Computed values

Zn2Cd3In2S8 (space group F222)
functional: optB86b-vdW
remark: doubtful: it includes the strain energy of another functional's geometry
ΔE_mix vs. I-4m2 Zn5In2S8 and I-4m2 Cd5In2S8: 6.827 meV per atom